ordered Mg0.4Cd0.2Zn0.4Te (space group No. 119) by G0W0 from r²SCAN (with r²SCAN's spin-orbit coupling added) → computed smallest direct gap from G0W0 with spin-orbit coupling 2.45 eV, computed minimum direct gap minus fundamental gap from G0W0 with spin-orbit coupling 0.00 eV
BeZnSi2P4 (space group I-4) by the study of doping limits (r²SCAN, against HSE06's band edges) → EC − EF at the n-type doping limit -0.11 eV, p-type Fermi level limit above Ev 0.10 eV, larger of the n-type and p-type doping limits 0.10 eV
HfAu3 (space group No. 59), (021) surface plane by RPBE → DFT (RPBE) adsorption energy for O* -0.69 eV, *OH adsorption energy ΔE from RPBE -1.58 eV, ΔE(*O) − ΔE(*OH) (GGA-RPBE) 0.89 eV
SrBe3O4 (space group No. 190) by HSE06 → computed direct gap Eg^dir 5.73 eV
Sr7Pa4MoF44 (space group No. 1) by r2SCAN → average volume per atom 15.8 Å3/atom
MnInAlSe4 (space group I-4) by r2SCAN → total magnetic moment per atom 0.00 Bohr magnetons per atom
BaCo2Ge2 (space group No. 139) by r2SCAN → density 6.59 g/cm³, ΔE vs. competing phases 53 meV atom⁻¹, cohesive energy (E_coh) 4.18 eV/atom, DOS at the Fermi level 0.29 per eV per atom
NaInTe2 (space group No. 140) by the study of doping limits (r²SCAN, against HSE06's band edges) → EC − EF at the n-type doping limit 0.50 eV
HfRuSi (space group No. 46) by r2SCAN → density 11.00 g/cm³, ΔE vs. competing phases -105 meV atom⁻¹, cohesive energy (E_coh) 6.77 eV/atom, DOS at the Fermi level 0.32 per eV per atom
Na3SnTaSi3O12 (space group Cc) by HSE06 → computed direct gap Eg^dir 5.73 eV
La3NdHf4O14 (space group No. 166) by r2SCAN → density 8.02 g/cm³, ΔE vs. competing phases 0 meV atom⁻¹
LiScBr4 (space group P2/m) by r²SCAN+rVV10 → bulk elastic modulus 18 GPa
Na2CdSnS4 (space group No. 82) by r²SCAN+rVV10 → density 3.25 g/cm³, ΔE vs. competing phases 49 meV atom⁻¹, cohesive energy (E_coh) 3.36 eV/atom
CaTi(SO4)3 (space group No. 161), neutral vacant O site, O-rich by r2SCAN → E_f 2.30 eV
Cd2Si(P2O7)2 (space group No. 15), substitutional Po impurity at the Cd site by the study of a defect in HSE06 (with r²SCAN's lattice and size correction) → HSE06 donor ionization energy 2.73 eV, HSE06 acceptor ionisation energy of the defect, measured from the top of the valence band 4.61 eV, HSE06 ionization energy of the deepest defect level, measured from the nearer band edge 2.96 eV
Hf4BeN2 (space group No. 63), (012) surface plane by r2SCAN → γ_surf 2.30 J/m²